First-principles data

Task: estimate the SevenNet-0 (machine-learned potential) result for Cu3AgBi2O8 (copper silver bismuth oxide) (space group P-1).
Answer: formation energy -0.78 eV per atom

Q: What does DFT (PBEsol) give for KCaBiI6 (potassium calcium bismuth iodide) (space group P312)?
A: The formation energy is -1.27 eV per atom.

Task: estimate the PET-MAD-S 1.6 (machine-learned potential) result for Ir3Al4 intermetallic (space group R-3m).
Answer: formation energy -0.89 eV per atom

Task: estimate the MACE-MPA-0 (machine-learned potential) result for Y4BiTe3 (space group I4/mmm).
Answer: formation energy -1.24 eV per atom

Q: What does vdW-DF-C09 give for HPbOI (space group Pnma) (remark: doubtful: it includes the strain energy of another functional's geometry)?
A: The formation energy is -1.16 eV per atom.

Q: What does DFT (PBEsol) give for Mg6Zn2Se5STe2 (space group Fmm2)?
A: The formation energy is -1.00 eV per atom.

Q: What does PET-OMat-S (machine-learned potential) give for La4Co3PdGe4N4 (space group I-42m)?
A: The formation energy is -0.88 eV per atom.

Q: What does vdW-DF2 give for V5Mo2 (space group C2/m) (remark: doubtful: it includes the strain energy of another functional's geometry)?
A: The formation energy is -0.03 eV per atom.

Q: What does hybrid DFT (HSE06) give for La3NTe3 (space group C2/m)?
A: The formation energy is -1.83 eV per atom.

Task: estimate the rVV10 result for Y3RhAgPdGa3 (space group P-6) (remark: doubtful: it includes the strain energy of another functional's geometry).
Answer: formation energy -0.69 eV per atom

Q: What does DFT (PBEsol) give for Zn5Cd3S8 (zinc cadmium sulfide) (space group Cm)?
A: The formation energy is -0.72 eV per atom.

Q: What does DFT (r2SCAN) give for MgCdSSe (space group P4/mmm)?
A: The formation energy is -1.10 eV per atom.